| Formula | Space group | System | Theory | Remark | Result |
|---|---|---|---|---|---|
| gaseous HfCl3(NSi2H6) | - | name: trichloro(disilylamido)hafnium | ωB97M-V//ωB97X-D3(BJ) | - | weight of N-centered 2p orbitals in the vertical-ionization hole orbital 60 %; weight of H-centered 1s orbitals in the vertical-ionization hole orbital 25 %; weight of Cl-centered 3p orbitals in the vertical-ionization hole orbital 7 %; root-mean-square (RMS) radius of the orbital from which the electron is removed in vertical ionization 2.0 Å |
| gaseous Ni(NH2)2 | - | name: diamidonickel | PBE0-D3(BJ)//ωB97X-D3(BJ) | not checked against measurements | vertical ionization energy 8.22 eV; vertical electron affinity (VEA) 1.02 eV |
| Cl-atom loss on electron ionization of gaseous InCl3(OH2) (products: InCl2(OH2)⁺ + Cl + 2 e⁻) | - | - | B2GP-PLYP-D3(BJ)//ωB97X-D3(BJ) | not checked against measurements | thermochemical threshold E_th(0 K) 11.05 eV |
| ordinary Hf–O bond in the vicinity of the interface of amorphous HfO2 on amorphous InGaZn4O7 | - | 0.9 Å into the amorphous HfO2 from interface 1, total charge 0, reaction: Hf-O + H2 → Hf-H + H-O | r2SCAN + transition-state theory with a kT/h prefactor | one path at one site in one model; the reactants have a lower arrangement; not checked against measurements | log10 k_f (k_f in s⁻¹, ZPE-corrected) at 125 °C 10.9; log10 k_f (k_f in s⁻¹, ZPE-corrected) at 400 °C 11.9 |
| SrPtSi | P213, no. 198 | r2SCAN structure | HSE06 + Boltzmann transport with a constant mean free path | the same calculation in r2SCAN missed its lab check | normal Hall coefficient at 295 K (low field, negative for n-type conduction) 11.5 ×10⁻¹⁰ m³/C |
| gaseous Fe2(C4H14NSi2)4 (C4H14NSi2 has SMILES C[SiH](C)[N-][SiH](C)C) | - | from the crystal with space group P-1, 1 formula unit per primitive cell | rev-vdW-DF2 | the crystal's bond lengths may be wrong, to judge by measurements | μ 0.96 D; average Fe-N bond distance 1.965 Å; mean bridged Fe-Fe distance 2.487 Å |
| interstitial H in amorphous In-Ga-Zn-O with an In:Ga:Zn atomic ratio of 3:2:1 | - | 174-atom sample no. 4 | HSE06 (relaxed in HSE06) | a learned potential made the glass; not checked against measurements; the RPA puts such levels lower in energy | position of the (+1/-1) defect level below the bottom of the conduction band (energetically most favourable site for each charge, hydride centres only at -1) -0.98 eV; E_C − ε(+1/-1) with each charge state at its lowest-energy site -0.68 eV |
| clean Ru(0001) | - | chlorotrimethylsilane adsorbed, 1.01 nm² cell | transition-state theory on r2SCAN+rVV10 | - | Arrhenius parameter E_a of molecular desorption at 250 °C 0.78 eV; lg(A/s⁻¹) for desorption of the undissociated molecule, T = 250 °C 15.9; log10 k_des (k_des in s⁻¹) for desorption of the intact molecule at 150 °C 6.5; log10 k_des (k_des in s⁻¹) for desorption of the intact molecule at 250 °C 8.4; log10 k_des (k_des in s⁻¹) for desorption of the intact molecule at 350 °C 9.5; log10 k_des (k_des in s⁻¹) for desorption of the intact molecule at 450 °C 10.4 |
| α-cristobalite SiO2(101) with 4.9 single silanols per nm² | - | reaction O-SiH2(NEt2)* → O-SiH2(NHEt)* + CH2=CH2 (alkene elimination; following O-H* + SiH2(NEt2)2 → O-SiH2(NEt2)* + HNEt2; the grafted Si is bonded to one O of the surface), 1.63 nm² cell | rev-vdW-DF2//r2SCAN+rVV10 | not checked against measurements | reaction energy including product desorption 0.83 eV; E_rxn, adsorbed final state, no desorption 0.90 eV; ΔE_des of the gaseous product -0.07 eV |
| amorphous oxide with a metal composition of In:Ga:Zn = 2:3:1 | - | In atom (bonded to 5 O at 2.04 to 2.33 Å), defect-free, quenched sample 2 | r2SCAN with semicore states | such values missed their lab check, which had only other elements; a learned potential made the glass | C_Q(¹¹⁵In) -240 MHz |
| rs-MgO (16-f.u. supercell, 8 Mg replaced with Be) | - | lowest arrangement found, stress-free | r2SCAN+rVV10 | not checked against measurements; the rock-salt cell is probably only metastable; the rock-salt cell is far from its ideal form | E − [0.5 E(rs-MgO) + 0.5 E(wz-BeO)] 419.3 meV per formula unit |
| low-density amorphous InGaZnO4 (5.53 g/cm³) | - | Zn atom (bonded to 4 O at 1.89 to 2.06 Å), defect-free, quenched sample 4 | HSE06 on r2SCAN geometries | such values missed their lab check; a learned potential made the glass | ⁶⁷Zn C_Q -22.3 MHz |